First-principles data

Task: estimate the r2SCAN+U result for Bi2ZnCrO6 (Cm).
Answer: average Bader charge of Bi 1.94 e, average Bader charge of Zn 1.36 e, average Bader charge of Cr 2.03 e and average Bader charge of O -1.21 e